r²SCAN run on Ta₄InS₈ (space group P6₃/mmc) finished: plasma energy ħω_p = 2.12 eV, rms Fermi velocity ⟨v_F²⟩^(1/2) = 3.34 ×10⁵ m/s, bulk resistivity × electron mean free path = 37.3 ×10⁻¹⁶ Ω m², minimum plasma energy ħω_p = 0.26 eV, maximum plasma frequency = 2.59 eV, figure of merit ρλ along the optimal transport axis = 25.0 ×10⁻¹⁶ Ω m²
r²SCAN run on NiScB₃ (space group Cmcm) finished: plasma energy ħω_p = 2.90 eV, rms Fermi velocity ⟨v_F²⟩^(1/2) = 3.99 ×10⁵ m/s, bulk resistivity × electron mean free path = 25.9 ×10⁻¹⁶ Ω m², minimum plasma energy ħω_p = 2.54 eV, maximum plasma frequency = 3.36 eV, figure of merit ρλ along the optimal transport axis = 21.1 ×10⁻¹⁶ Ω m²
r²SCAN run on IrFeSrAs₂ (space group I4̄m2) finished: plasma energy ħω_p = 1.91 eV, rms Fermi velocity ⟨v_F²⟩^(1/2) = 2.14 ×10⁵ m/s, bulk resistivity × electron mean free path = 32.9 ×10⁻¹⁶ Ω m², minimum plasma energy ħω_p = 1.82 eV, maximum plasma frequency = 2.07 eV, figure of merit ρλ along the optimal transport axis = 30.0 ×10⁻¹⁶ Ω m²
r²SCAN+rVV10 run on K4MnSc3Te8 (space group R-3m) finished: plasma energy ħω_p = 0.92 eV, rms Fermi velocity ⟨v_F²⟩^(1/2) = 2.37 ×10⁵ m/s, bulk resistivity × electron mean free path = 150 ×10⁻¹⁶ Ω m², minimum plasma energy ħω_p = 0.24 eV, maximum plasma frequency = 1.12 eV, figure of merit ρλ along the optimal transport axis = 103 ×10⁻¹⁶ Ω m²
r²SCAN run on InPt₃Sc₄ (space group P4/mmm) finished: plasma energy ħω_p = 4.87 eV, rms Fermi velocity ⟨v_F²⟩^(1/2) = 5.70 ×10⁵ m/s, bulk resistivity × electron mean free path = 12.3 ×10⁻¹⁶ Ω m², minimum plasma energy ħω_p = 4.63 eV, maximum plasma frequency = 4.98 eV, figure of merit ρλ along the optimal transport axis = 11.9 ×10⁻¹⁶ Ω m²
r²SCAN run on Ga₂InY₆ (space group Immm) finished: plasma energy ħω_p = 1.27 eV, rms Fermi velocity ⟨v_F²⟩^(1/2) = 1.92 ×10⁵ m/s, bulk resistivity × electron mean free path = 62.9 ×10⁻¹⁶ Ω m², minimum plasma energy ħω_p = 1.06 eV, maximum plasma frequency = 1.48 eV, figure of merit ρλ along the optimal transport axis = 44.9 ×10⁻¹⁶ Ω m²
r²SCAN run on Pt₃Ge₂ (space group Cmcm) finished: plasma energy ħω_p = 5.24 eV, rms Fermi velocity ⟨v_F²⟩^(1/2) = 6.94 ×10⁵ m/s, bulk resistivity × electron mean free path = 13.3 ×10⁻¹⁶ Ω m², minimum plasma energy ħω_p = 4.42 eV, maximum plasma frequency = 6.53 eV, figure of merit ρλ along the optimal transport axis = 9.25 ×10⁻¹⁶ Ω m²
r²SCAN run on V2PtC (space group R-3m) finished: plasma energy ħω_p = 5.56 eV, rms Fermi velocity ⟨v_F²⟩^(1/2) = 4.98 ×10⁵ m/s, bulk resistivity × electron mean free path = 8.37 ×10⁻¹⁶ Ω m², minimum plasma energy ħω_p = 3.28 eV, maximum plasma frequency = 6.40 eV, figure of merit ρλ along the optimal transport axis = 6.33 ×10⁻¹⁶ Ω m²
r²SCAN+rVV10 run on BaGaBi2 (space group P4/mmm) finished: plasma energy ħω_p = 5.55 eV, rms Fermi velocity ⟨v_F²⟩^(1/2) = 9.65 ×10⁵ m/s, bulk resistivity × electron mean free path = 16.5 ×10⁻¹⁶ Ω m², minimum plasma energy ħω_p = 3.16 eV, maximum plasma frequency = 6.42 eV, figure of merit ρλ along the optimal transport axis = 12.9 ×10⁻¹⁶ Ω m²
r²SCAN run on AlPd₃Y₄ (space group Pmm2) finished: plasma energy ħω_p = 3.07 eV, rms Fermi velocity ⟨v_F²⟩^(1/2) = 3.62 ×10⁵ m/s, bulk resistivity × electron mean free path = 20.9 ×10⁻¹⁶ Ω m², minimum plasma energy ħω_p = 1.91 eV, maximum plasma frequency = 3.96 eV, figure of merit ρλ along the optimal transport axis = 12.2 ×10⁻¹⁶ Ω m²
r²SCAN run on CuPd₃Hf₂ (space group P4mm) finished: plasma energy ħω_p = 4.18 eV, rms Fermi velocity ⟨v_F²⟩^(1/2) = 6.12 ×10⁵ m/s, bulk resistivity × electron mean free path = 17.8 ×10⁻¹⁶ Ω m², minimum plasma energy ħω_p = 3.45 eV, maximum plasma frequency = 4.50 eV, figure of merit ρλ along the optimal transport axis = 15.0 ×10⁻¹⁶ Ω m²
r²SCAN run on ZnNi₂FeC (space group P4/mmm) finished: plasma energy ħω_p = 2.67 eV, rms Fermi velocity ⟨v_F²⟩^(1/2) = 2.97 ×10⁵ m/s, bulk resistivity × electron mean free path = 21.3 ×10⁻¹⁶ Ω m², minimum plasma energy ħω_p = 2.28 eV, maximum plasma frequency = 3.33 eV, figure of merit ρλ along the optimal transport axis = 13.7 ×10⁻¹⁶ Ω m²